First-principles data

Within r2SCAN meta-GGA, YNiZn (P63/mmc, No. 194) is found to have a net magnetic moment μ of 0.00 μ_B/atom. Within GGA-PBE, TeO3 (R-3c) is found to have a net magnetic moment μ of 0.00 μ_B/atom. Within GGA-PBE, KNpO2(PO4) (P4/nmm, No. 129) is found to have a crystallographic density Dx of 3.92 g/cc, an energy relative to the most stable decomposition products of -89 meV/atom and a cohesive energy (E_coh) of 5.69 eV per atom. Within GGA-PBE, sodium aluminum hydride (Cmcm, No. 63) is found to have a net magnetic moment μ of 0.00 μ_B/atom. Within r2SCAN meta-GGA, Na2CdGeO4 (Pmn21, No. 31) is found to have a ΔEf of -1.77 eV per atom. In the lab, AgI (zinc blende, F-43m) shows an electronic permittivity of 4.72. AgI (P3m1) was studied in r2SCAN meta-GGA, where its ε_elec from r2SCAN equals 5.04. OsIrB (P213, No. 198) was studied in GGA-PBE, where its net magnetic moment μ equals 0.00 μ_B/atom. Within r2SCAN+rVV10, Cs2HgSnS4 (I-42m) is found to have a net magnetic moment μ of 0.00 μ_B/atom.